{"compound": "Ti substituting for Al at the Σ5 (310)[001] symmetric tilt grain boundary in L12 Al3Sc", "system": "1.89 solute atoms per nm²", "method": "r²SCAN", "minimum Ti–Al separation [Å]": 2.64, "minimum Ti–Sc separation [Å]": 3.09, "expansion normal to the boundary relative to the clean boundary [Å]": 0.03}